Simulation summary

α-Al2O3, germanium–calcium complex (Ge_Al–Ca_Al), charge -1, spin 1/2, about C3 symmetry, nucleus: Al with 6 O at 1.82 to 1.99 Å, 2.83 Å from the atom with the most spin, mean of 3 alike; HSE06 (remark: this charge is never the stable one); quadrupole coupling constant C_Q(²⁷Al) 3.59 MHz; η_EFG 0.54; site spin magnetisation (Voronoi-cell integration) -0.001 electrons; net p-electron spin within the atom's projector augmented-wave sphere -0.001 electrons